Computed values

Calculations on orthorhombic CdCsLuTe3 (Cmcm) with G0W0@r²SCAN, before the exciton yield a calculated Eg (G0W0, no excitonic correction) of 2.81 eV.
With G0W0@r²SCAN, before the exciton, we obtain for cubic double perovskite Ba2MgO6W a calculated Eg (G0W0, no excitonic correction) of 4.77 eV.
Calculations on scheelite-type MoO4Sr with G0W0@r²SCAN, before the exciton yield a calculated Eg (G0W0, no excitonic correction) of 6.22 eV.
Calculations on monoclinic Li3O4Ta (P2/c) with G0W0@r²SCAN, before the exciton yield a calculated Eg (G0W0, no excitonic correction) of 7.31 eV.
With G0W0@r²SCAN, before the exciton, we obtain for orthorhombic B2Li2Se5 (Cmcm) a calculated Eg (G0W0, no excitonic correction) of 3.48 eV.
With G0W0@r²SCAN, before the exciton, we obtain for tetragonal Ga2MgSe4 (I-4) a calculated Eg (G0W0, no excitonic correction) of 3.42 eV.
Calculations on trigonal F6KLiTi (P312) with G0W0@r²SCAN, before the exciton yield a calculated Eg (G0W0, no excitonic correction) of 9.97 eV.
Calculations on orthorhombic Cs2HfO3 (Cmcm) with G0W0@r²SCAN, before the exciton yield a calculated Eg (G0W0, no excitonic correction) of 6.21 eV.
With G0W0@r²SCAN, before the exciton, we obtain for orthorhombic O3ScY (Pnma) a calculated Eg (G0W0, no excitonic correction) of 7.12 eV.
Calculations on Al7BN8 (Cm) with G0W0@r²SCAN, before the exciton yield a calculated Eg (G0W0, no excitonic correction) of 5.83 eV.
Calculations on SrHfO3 (Pnma) with G0W0@r²SCAN, before the exciton yield a calculated Eg (G0W0, no excitonic correction) of 6.54 eV.
With G0W0@r²SCAN, before the exciton, we obtain for post-titanite CaGe2O5 a calculated Eg (G0W0, no excitonic correction) of 5.72 eV.
With G0W0@r²SCAN, before the exciton, we obtain for rhombohedral BaO8P2Sr2 (R-3m) a calculated Eg (G0W0, no excitonic correction) of 8.59 eV.
Calculations on monoclinic C6H5OF (P21) with G0W0@r²SCAN, before the exciton yield a calculated Eg (G0W0, no excitonic correction) of 6.65 eV.
Calculations on Ba2CdS3 (Pnma) with G0W0@r²SCAN, before the exciton yield a calculated Eg (G0W0, no excitonic correction) of 3.69 eV.
Calculations on La3SiO2N3 (Fmm2) with G0W0@r²SCAN, before the exciton yield a calculated Eg (G0W0, no excitonic correction) of 2.82 eV.